At the r2SCAN+rVV10 level, a Si atom (in C3H10NSi; bonded to N and 3 C) of reacted SiMe3(NHSiMe3) (split into C3H9Si (on Si) and C3H10NSi (on Si)) on clean NiSi(010) slab (Miller indices referred to the Pnma cell with b shortest) (coverage = 0.44/nm2) (remark: the thin slab distorts; the surface is metastable, as it has a lower form; other products may be lower) shows a r(Si-N) of 1.75 Å, a distance from Si to its nearest bonded C neighbour of 1.86 Å, a maximum bond distance r_max(Si–C) of 1.87 Å and a height h above the top non-H atom of the adsorbate-free slab of 3.2 Å. At the r2SCAN+rVV10 level, a Si atom (bonded to N and 3 C) of intact adsorbed SiMe3(NMe2) on bare monoclinic HfO2(001) (coverage 0.95 per nm²) (remark: the surface is metastable, as it has a lower form; a bond of the surface opens) shows a r(Si-N) of 1.84 Å, a distance from Si to its nearest bonded C neighbour of 1.86 Å, a maximum bond distance r_max(Si–C) of 1.88 Å and a height h above the top non-H atom of the adsorbate-free slab of 2.5 Å.